Calculated properties

Ni2P3Si in P21 was studied in DFT (r2SCAN), where its modulus of rigidity (G) equals 52 GPa and its Young's modulus equals 140 GPa.
FeNa2O3 in C2 was studied in hybrid DFT (HSE06), where its V/N equals 10.7 Å³/atom.
Within DFT (PBE), Heusler GaRu2V is found to have a modulus of rigidity (G) of 113 GPa and a Young's modulus of 293 GPa.
Ni3Sn2Y in P6/mmm was studied in DFT (r2SCAN), where its E_form equals -0.31 eV/atom.
KSrTaO4 in Cmcm was studied in hybrid DFT (HSE06), where its V/N equals 14.6 Å³/atom.
TbCoO3 in Pnma was studied in DFT (PBE) (remark: 4f levels left out), where its calculated direct band gap equals 0.32 eV.
KCmPd6 in Fm-3m was studied in DFT (r2SCAN), where its V/N equals 17.8 Å³/atom.
Within hybrid DFT (HSE06), NbOsSb in F-43m is found to have a calculated band gap of 0.92 eV.
Y3CHSe2 in P63/mmc was studied in DD-r2SCANH with spin-orbit coupling, where its calculated band gap equals 1.49 eV.
CoLa2MgO6 in R-3 (double counting: following, kelvin: 600) was studied in PBEsol+DMFT at 600 K, where its magnetic-ion contribution to the states at the poorer edge of that gap equals 71 %.
Al4CeCo in Pmma was studied in DFT (r2SCAN), where its V/N equals 17.5 Å³/atom.
Within DFT (r2SCAN), Fe2SSe3 in Pm is found to have a modulus of rigidity (G) of 107 GPa and a Young's modulus of 252 GPa.